DFT results

r2SCAN+U predicts that Ba$_{4}$CrTa$_{3}$O$_{12}$ (Im$\bar{3}$m, #229) has a Drude plasma energy ħΩ_p of 2.56 eV, an rms band velocity at the Fermi level of 4.28 ×10⁵ m/s, a ρλ of 34.0 ×10⁻¹⁶ Ω m² and a transport spin polarisation of -100 %.

r2SCAN gives Fe$_{6}$GaAl$_{5}$ (Cmmm, #65) a Drude plasma energy ħΩ_p of 1.98 eV, an rms band velocity at the Fermi level of 2.98 ×10⁵ m/s, a ρλ of 41.6 ×10⁻¹⁶ Ω m², a lowest plasma frequency ω$_{p}$ of 1.86 eV, a largest principal plasma frequency of 2.06 eV and a product of bulk resistivity and mean free path (ρ$_{0λ}$) along the optimal axis of 38.0 ×10⁻¹⁶ Ω m².

r2SCAN gives orthorhombic molybdenum nickel boride a Drude plasma energy ħΩ_p of 3.32 eV, an rms band velocity at the Fermi level of 3.59 ×10⁵ m/s, a ρλ of 17.5 ×10⁻¹⁶ Ω m², a lowest plasma frequency ω$_{p}$ of 3.22 eV, a largest principal plasma frequency of 3.49 eV and a product of bulk resistivity and mean free path (ρ$_{0λ}$) along the optimal axis of 16.0 ×10⁻¹⁶ Ω m².

r2SCAN predicts that TiMnSn (P6$_{3}$/mmc, #194) has a Drude plasma energy ħΩ_p of 4.23 eV, an rms band velocity at the Fermi level of 4.54 ×10⁵ m/s, a ρλ of 13.7 ×10⁻¹⁶ Ω m², a lowest plasma frequency ω$_{p}$ of 3.43 eV, a largest principal plasma frequency of 5.50 eV and a product of bulk resistivity and mean free path (ρ$_{0λ}$) along the optimal axis of 9.52 ×10⁻¹⁶ Ω m².

r2SCAN gives Ba2Zn5Sn3 (Ibam) a Drude plasma energy ħΩ_p of 3.30 eV, an rms band velocity at the Fermi level of 5.39 ×10⁵ m/s, a ρλ of 27.4 ×10⁻¹⁶ Ω m², a lowest plasma frequency ω$_{p}$ of 2.78 eV, a largest principal plasma frequency of 3.79 eV and a product of bulk resistivity and mean free path (ρ$_{0λ}$) along the optimal axis of 22.9 ×10⁻¹⁶ Ω m².

r2SCAN gives BaTi$_{4}$S$_{8}$ (R$\bar{3}$m, #166) a Drude plasma energy ħΩ_p of 2.39 eV, an rms band velocity at the Fermi level of 3.47 ×10⁵ m/s, a ρλ of 30.6 ×10⁻¹⁶ Ω m², a lowest plasma frequency ω$_{p}$ of 0.44 eV, a largest principal plasma frequency of 2.91 eV and a product of bulk resistivity and mean free path (ρ$_{0λ}$) along the optimal axis of 20.7 ×10⁻¹⁶ Ω m².

r2SCAN predicts that Na$_{3}$MnCr$_{2}$Se$_{6}$ (C2/m, #12) has a Drude plasma energy ħΩ_p of 0.86 eV, an rms band velocity at the Fermi level of 1.53 ×10⁵ m/s, a ρλ of 112 ×10⁻¹⁶ Ω m², a lowest plasma frequency ω$_{p}$ of 0.64 eV, a largest principal plasma frequency of 1.01 eV and a product of bulk resistivity and mean free path (ρ$_{0λ}$) along the optimal axis of 85.2 ×10⁻¹⁶ Ω m².

r2SCAN+rVV10 predicts that Sr2NiZn (R3m) has a Drude plasma energy ħΩ_p of 3.70 eV, an rms band velocity at the Fermi level of 5.16 ×10⁵ m/s, a ρλ of 19.6 ×10⁻¹⁶ Ω m², a lowest plasma frequency ω$_{p}$ of 3.69 eV, a largest principal plasma frequency of 3.73 eV and a product of bulk resistivity and mean free path (ρ$_{0λ}$) along the optimal axis of 19.2 ×10⁻¹⁶ Ω m².